Computed values

DFT (r2SCAN) gives Sn diffusing by the vacancy mechanism in HfB2 [P6/mmm] (replacing hafnium, with a hafnium-site vacancy as its partner) a Bader charge on Sn at the saddle point of 0.69 e, a magnetic moment of Sn at the transition state of 0 μB, a transition-state relaxation volume of 7.7 Å^3, a nearest tin-boron distance at the transition state of 2.38 Å and a nearest tin-hafnium distance at the transition state of 2.64 Å.
DFT (r2SCAN) gives an extra Sn atom in amorphous W39Si23N38 (relaxed from the largest voids, mean over sites) (remark: a learned potential made the glass) an electrons lost by Sn at the lowest-barrier hop's transition state (Bader analysis) of 0.89 e, a V_Bader(Sn) at the lowest-barrier saddle point of 18.5 Å^3, a magnetic moment on Sn at the transition state for the lowest-energy-barrier hop of 0 μB and a NN distance of Sn (saddle point, lowest-barrier hop) of 2.10 Å.
DFT (r2SCAN) gives Sn hopping between interstitial positions in TaC [Fm-3m] a Bader charge on Sn at the saddle point of 1.05 e, a magnetic moment of Sn at the transition state of 0 μB, a transition-state relaxation volume of 32.0 Å^3, a nearest tin-carbon distance at the transition state of 1.97 Å and a nearest tin-tantalum distance at the transition state of 2.33 Å.
DFT (r2SCAN) gives amorphous Ta2O5 with one added Sn atom (charge state +4, ground-state site in each structural model, averaged over models) (remark: a learned potential made the glass) a QB(Sn) of 2.61 e and a net spin moment of 0.0 μB.
DFT (r2SCAN) gives Sn diffusing by the vacancy mechanism in NbB2 [P6/mmm] (replacing niobium, with a niobium-site vacancy as its partner) a Q_Bader(Sn), lowest-energy state of 1.32 e, a μ(Sn) in the lowest-energy state of 0 μB, a relaxation volume in the lowest-energy state of 0.9 Å^3, a nearest tin-boron separation in the lowest-energy state of 2.35 Å and a nearest tin-niobium separation in the lowest-energy state of 2.99 Å.
DFT (r2SCAN) gives Sn at the C position (Sn_C) in MoC [P-6m2] a net Bader charge of tin of 0.11 e, a Sn site moment, m(Sn) of 0 μB, a V_rel of 18.7 Å^3, a minimum Sn-Mo distance of 2.42 Å and a minimum Sn-C distance of 2.84 Å.
DFT (r2SCAN) predicts that an added Sn atom in MoN [Pnma] (Mo-site kick-out, with the displaced Mo kept in the cell) has a net Bader charge of tin of 1.50 e, a Sn site moment, m(Sn) of 0 μB, a V_rel of 29.7 Å^3, a minimum Sn-N distance of 2.20 Å and a minimum Sn-Mo distance of 2.76 Å.
DFT (r2SCAN) predicts that Sn at the N position (Sn_N) in Ta4N5 [I4/m] (most stable of the symmetry-inequivalent sites) has a net Bader charge of tin of 1.17 e, a Sn site moment, m(Sn) of 0 μB, a V_rel of 8.6 Å^3, a minimum Sn-N distance of 2.23 Å and a minimum Sn-Ta distance of 2.77 Å.
r2SCAN on r2SCAN+rVV10 geometries predicts that a Sn atom (in C6H18N3Sn; bonded to 3 N, and to Ta of the surface) of reacted Sn(NMe2)4 (split into C6H18N3Sn (on Ta) and C2H6N (on Ta)) on distorted cubic TaN(100) without adsorbates (adsorbed at a surface density of 0.65 × 10¹⁴ per cm²) (remark: the thin slab distorts; the surface is metastable, as it has a lower form; other products may be lower) has a ground-state Bader charge of Sn of 1.22 e, a final-state partial charge on Sn from Bader analysis, including the charge of the core hole of 1.31 e and a number of electrons gained by the adsorbate on core-hole formation from Bader analysis, which overestimates the charge transfer of 0.77.
DFT (r2SCAN) gives Sn at the Al position (Sn_Al) in Ti2AlN [P63/mmc] a net Bader charge of tin of -1.41 e, a Sn site moment, m(Sn) of 0 μB, a V_rel of 3.9 Å^3, a minimum Sn-Ti distance of 2.84 Å and a minimum Sn-Al distance of 3.06 Å.
DFT (r2SCAN) gives amorphous NbN with one added Sn atom (inserted into the largest voids, then relaxed, average over sites) (remark: a learned potential made the glass) a Bader charge of Sn at its equilibrium site of 0.22 e, a Bader atomic volume of Sn in the relaxed resting position of 20.6 Å^3, a magnetic moment on Sn at its relaxed site of 0 μB and a first-neighbour distance of the Sn atom at its local energy minimum of 2.27 Å.
DFT (r2SCAN) gives a Li–Sn defect pair (Li_Ga–Sn_Ga) in GaN (charge -1, atom: Sn with 4 N at 1.99 to 2.09 Å, part of the defect) a ground-state Bader charge of Sn of 1.99 e.
r2SCAN on r2SCAN+rVV10 geometries predicts that a Sn atom (in Br3Sn; bonded to 3 Br, and to 2 O of the surface) of the adsorbed product of the step O-H* + SnBr4 → O-SnBr3* + HBr on hydroxylated wurtzite ZnO(0001), with 5.6 bridging OH per nm² (coverage 0.92 per nm²) (remark: the slab has an unscreened polarization field; the product may have lower forms; less sure, as electrons probably drifted into a level that the hole pulls down) has a final-state partial charge on Sn from Bader analysis, including the charge of the core hole of 2.17 e and a number of electrons gained by the adsorbate on core-hole formation from Bader analysis, which overestimates the charge transfer of 0.42.